First-principles data

| compound | symmetry | case | functional | result |
|---|---|---|---|---|
| AgSnBi2Te4 | P2/m, #10 | under 2 GPa pressure | DFT-PBEsol | calculated band gap 0.00 eV |
| Mg7S5SeTe | R3m, #160 | - | DFT-r2SCAN | conduction-band effective mass 0.33 m_0 |
| MgC2 | P42/mnm, #136 | ε_biax = +0.8% in the (001) plane | DFT-PBEsol | onset of the high-absorption region (α ≥ 10/μm) 4.472 eV; 589 nm reflectivity 15.67 %; index of refraction n for 589 nm light 2.311; optical constant k at λ = 589 nm 0.000; index of refraction n for 193 nm light 1.710; optical constant k at λ = 193 nm 1.967 |
| HfNbGaC | P-6m2 | on the lattice of TiNbGaC | PET-OMat-S (machine-learned potential) | bulk modulus B0 211 GPa |